Computed values

## Sr2Pd3AuBi4 [P-4m2]
r2SCAN+rVV10 results
EFG tensor eigenvalue V_zz for Sr: -0.72 ×10²¹ V/m²
η of the EFG at Sr: 0.89
Sr quadrupolar coupling constant C_Q (absolute value): 5.27 MHz
max. NQR freq. (Sr): 0.819 MHz

## Y3Zn3Ga [Imm2]
r²SCAN results
44 component of the elastic stiffness tensor in Voigt notation: 54.8 GPa
55 component of the elastic stiffness tensor in Voigt notation: 40.8 GPa
66 component of the elastic stiffness tensor in Voigt notation: 56.3 GPa

## CaTcO4 [I4_1/a]
r²SCAN results
calculated E_gap: 0.38 eV

## KHg2PdF8 [P-1]
r²SCAN results
F 2p orbital occupancy per atom: 5.6
band center ε_2p − E_VBM of occupied F states: -3.22 eV

## BaDyFe2O5 [Pmma]
r2SCAN+U results
hole effective mass along the a axis: 3.2 m_0
hole effective mass along [001]: 41 m_0

## La2RhPd3As4 [P-4m2]
r²SCAN results
EFG tensor eigenvalue V_zz for La: 1.30 ×10²¹ V/m²
η of the EFG at La: 0.79
La quadrupolar coupling constant C_Q (absolute value): 6.48 MHz
max. NQR freq. (La): 1.30 MHz
EFG tensor eigenvalue V_zz for Rh: -1.63 ×10²¹ V/m²
η of the EFG at Rh: 0.00

## Ba2Ga3Si [P-6m2]
r²SCAN results
EFG tensor eigenvalue V_zz for Ba: -2.77 ×10²¹ V/m²
η of the EFG at Ba: 0.00
Ba quadrupolar coupling constant C_Q (absolute value): 15.8 MHz
max. NQR freq. (Ba): 7.91 MHz
EFG tensor eigenvalue V_zz for Si: -2.58 ×10²¹ V/m²
η of the EFG at Si: 0.00

## NaGdPo2 [R-3m]
r2SCAN+rVV10 results
minimum Gd–Po interatomic distance: 3.19 Å
minimum Na–Po interatomic distance: 3.28 Å